DFT results

compound  system  theory  remark  result
gaseous CoOCl  name: chlorooxocobalt  B2GP-PLYP-D3(BJ)//ωB97X-D3(BJ)  not checked against measurements  electron affinity (vertical) 2.52 eV; AEA 2.53 eV; vertical electron detachment energy of the anion 2.60 eV
gaseous SnOI  name: iodooxotin  CCSD(T)//ωB97X-D3(BJ)  not checked against measurements; probably a little low, as the bonds to iodine come out too short  electron affinity (vertical) 3.05 eV; vertical electron detachment energy of the anion 3.64 eV
gaseous RhO3  name: rhodium trioxide  r2SCAN-D4//ωB97X-D3(BJ)  not checked against measurements; the double hybrid and the other functionals disagree  electron affinity (vertical) 3.42 eV; AEA 3.57 eV; vertical electron detachment energy of the anion 3.67 eV
gaseous Mo(CO)3  name: tricarbonylmolybdenum  B2GP-PLYP-D3(BJ)//ωB97X-D3(BJ)  not checked against measurements  electron affinity (vertical) 1.24 eV; AEA 1.33 eV; vertical electron detachment energy of the anion 1.32 eV
gaseous MoOI2  name: diiodooxomolybdenum  PBE0-D3(BJ)//ωB97X-D3(BJ)  not checked against measurements; probably a little low, as the bonds to iodine come out too short  electron affinity (vertical) 2.07 eV; vertical electron detachment energy of the anion 2.20 eV
gaseous ZrHCl  name: chlorohydridozirconium  CCSD(T)//ωB97X-D3(BJ)  not checked against measurements; spin-contaminated  electron affinity (vertical) 1.07 eV
gaseous Ru(NMe2)  name: (dimethylamido)ruthenium  ωB97M-V//ωB97X-D3(BJ)  not checked against measurements; spin-contaminated  electron affinity (vertical) 0.61 eV; AEA 0.68 eV; vertical electron detachment energy of the anion 0.66 eV
gaseous RhHCl  name: chlorohydridorhodium  B2GP-PLYP-D3(BJ)//ωB97X-D3(BJ)  not checked against measurements; spin-contaminated  electron affinity (vertical) 1.44 eV
gaseous Zn(NHMe)  name: (methylamido)zinc  ωB97M-V//ωB97X-D3(BJ)  not checked against measurements  electron affinity (vertical) 1.11 eV; AEA 1.27 eV; vertical electron detachment energy of the anion 1.44 eV
gaseous [InI3]2  name: indium triiodide dimer  B2GP-PLYP-D3(BJ)//ωB97X-D3(BJ)  not checked against measurements; probably a little low, as the bonds to iodine come out too short  electron affinity (vertical) 1.62 eV; vertical electron detachment energy of the anion 3.60 eV
gaseous Ir(CO)(CNMe)  name: carbonyl(methyl isocyanide)iridium  ωB97M-V//ωB97X-D3(BJ)  not checked against measurements; unsure, as CCSD(T) disagrees; includes a large, rough spin-orbit shift  electron affinity (vertical) 0.15 eV
gaseous NiI  name: nickel monoiodide  PBE0-D3(BJ)//ωB97X-D3(BJ)  not checked against measurements; probably a little low, as the bonds to iodine come out too short  electron affinity (vertical) 1.36 eV